Computed values

## α-Cd₃O₆Te, N dopant on an O site (N_O) (site 2 of 3), with 8.33% nitrogen
PBEsol results
total spin moment per cell: 1 μB
largest atomic spin magnetic moment: 0.510 μB

## rutile O₂V in P4₂/mnm, neutral vanadium vacancy defect (Va_V), 24-atom host supercell
LAK results
remark: doubtful
total spin moment per cell: 3.001 μB

## tetragonal O₃SrTi, neutral O vacancy defect (Vac_O) (6-fold site), 40-atom host supercell
PBE results
remark: doubtful
total spin moment per cell: 0.210 μB
largest atomic spin magnetic moment: 0.021 μB

## As₂KMg₂Na in P4mm, neutral K vacancy defect (Vac_K), 24-atom host supercell
r2SCAN+D4 results
remark: doubtful
total spin moment per cell: 0.316 μB
largest atomic spin magnetic moment: 0.032 μB

## HfO₈Ti₃ in Immm, vanadium dopant on a Ti site (site 1 of 2), 1 out of 9
r2SCAN+D3(BJ)-ATM results
total spin moment per cell: 1 μB
largest atomic spin magnetic moment: 0.789 μB

## AlGaMgO₄ in R3m, Ge dopant on an Al site (Ge_Al), 1 out of 4
PW91 results
remark: doubtful
total spin moment per cell: 0.124 μB
largest atomic spin magnetic moment: 0.035 μB

## In3Ga2AlP6 in P3m1, neutral Ga interstitial, 36-atom cell
LAK results
remark: doubtful
total spin moment per cell: 0.375 μB
largest atomic spin magnetic moment: 0.051 μB

## AlNbO₄ in I-4m2, neutral Al antisite on the Nb site (Al_Nb), 30-atom host supercell
r²SCAN results
total spin moment per cell: 2 μB
largest atomic spin magnetic moment: 0.625 μB

## byströmite (MgO₆Sb₂), N dopant on an O site (N_O) (site 1 of 2), 1 out of 24
r²SCAN results
total spin moment per cell: 1 μB
largest atomic spin magnetic moment: 0.699 μB

## Ni₃O₆Te in R3, Cl dopant on an O site (Cl_O) (site 2 of 2), 1 out of 24
r²SCAN results
remark: not the ground state
total spin moment per cell: 23.07 μB
largest atomic spin magnetic moment: 1.646 μB

## 4H-ZnS in P63mc, In substituting for Zn (site 2 of 2), 25% In
r²SCAN results
remark: doubtful: the moment doesn't fit the electron count, so bands are partly filled on this k-mesh
total spin moment per cell: 0.840 μB
largest atomic spin magnetic moment: 0.153 μB

## AlB₄GaN₆ in Pm, Si dopant on a B site (Si_B) (site 1 of 4), 1 out of 8
PBEsol results
remark: doubtful
total spin moment per cell: 0.440 μB
largest atomic spin magnetic moment: 0.032 μB

## Al₂GaN₃ in P3m1, Mg dopant on an Al site (Mg_Al) (site 1 of 4), 1 out of 16
r2SCAN+rVV10 results
remark: doubtful: the moment doesn't fit the electron count, so bands are partly filled on this k-mesh
total spin moment per cell: 0.723 μB
largest atomic spin magnetic moment: 0.133 μB

## In₆S₂Se₃Te, Bi dopant on a S site (Bi_S) in a sheet, 1 out of 6
PBEsol results
remark: doubtful: the moment doesn't fit the electron count, so bands are partly filled on this k-mesh
total spin moment per cell: 0.500 μB
largest atomic spin magnetic moment: 0.058 μB

## Cu₂O₄S in Fddd, neutral S antisite on the Cu site (S_Cu), 28-atom host supercell
r2SCAN+D3(BJ) results
total spin moment per cell: 1 μB
largest atomic spin magnetic moment: 0.394 μB

## Ge₂Si₃ in Cm, neutral Ge vacancy defect (Vac_Ge) (next to 4 Si), 30-atom host supercell
LDA results
remark: doubtful
total spin moment per cell: 0.316 μB
largest atomic spin magnetic moment: 0.078 μB